Simulation summary

Formula  Symmetry  Functional  γ_surf [J/m²]
Hg11ZnS12 (0 1 -2) surface  P1, no. 1  r²SCAN  0.18